## P42/nmc tetragonal Hf0.5Zr0.5O2:N (3.12% of anion sites) with charge-compensating V_O (1.56% of O sites), clamped to the polar phase's (111) plane at 0% biaxial strain, in its own lowest orientation, one quasi-random Hf16Zr16O61N2 cell
r²SCAN+rVV10 results
mean Bader charge of Hf: 2.73 e
mean Bader charge of Zr: 2.68 e
mean Bader charge of O: -1.36 e
mean Bader charge of N: -1.76 e